| Formula | Case | Method | Remark | Result |
|---|---|---|---|---|
| wurtzite CoO(0001) with 5.7 bridging OH per nm² (a model of cobalt's native oxide) | reaction O-H* + Ru(EtCp)2 → O-Ru(EtCp)* + EtCpH (Ru(EtCp)2 = bis(ethylcyclopentadienyl)ruthenium) at a full inhibitor layer of acetylacetone (enol) (bound by Hacac + OH* → C5H7O2* + H2O; 2.8 per nm²), less one molecule per cell,, 1.40 nm² cell, gas at 10 Pa | transition-state theory on rev-vdW-DF2//r2SCAN+rVV10 | not checked against measurements; an unconfirmed saddle; other bonds change too; this method nearly closes the oxide's gap; with estimated vibrations | log10 of the surface reaction rate constant relative to the adsorbed state, k in s⁻¹, T = 250 °C -11.9 |
| a-InGaZnO$_4$ (cooling rate 270 K/ps) | Ga atom (bonded to 4 O; 2.77 Å from the defect) at interstitial H (charge -1; as a hydroxyl; nearest metals Zn at 2.5 Å, Ga at 2.6 Å, Zn at 2.6 Å, Ga at 2.8 Å and In at 2.8 Å) | r²SCAN | not checked against measurements; a learned potential made the glass; it may ionize in a larger cell; metals trap two of the electrons, and in HSE06 such forms are almost never as stable as charge +1; without the cell's charged background, about 0.2 eV higher per unit of positive charge; with the core hole its sign may differ | initial-state Ga 1s core-level shift (CLS) from the mean Ga binding energy in the defect-free film -0.21 eV; Ga 1s binding energy shift in the initial-state approximation, relative to the same atom without the defect 0.02 eV |
| adsorbate-free Si(001)-(2×1) | reaction Al (second layer) + Si (top layer) → Al (top layer) + Si (second layer) (direct exchange between the top two layers; the two bonded atoms swap places directly, with no adatom or vacancy to help), A = 2.36 nm² per surface cell | rev-vdW-DF2//r2SCAN+rVV10 | not checked against measurements | reaction energy -0.38 eV; ΔE$_{rxn}$, product at the best site found -0.51 eV |
| an intermediate of the gas-phase ligand exchange MoF6 + AlH3 → MoHF5 + AlH2F | singlet, with both the old and the new bonds | ωB97X-D3(BJ) | - | S − ΣS(free reactants) at 298 K, 1 bar -131.8 J/(mol K); d(Mo–Al) of the additional bond between the reactants 3.03 Å; Mayer bond order of the extra molybdenum–aluminum bond connecting the two reactant fragments 0.20; Σq_Hirshfeld (atoms of reactant 1) -0.11 e |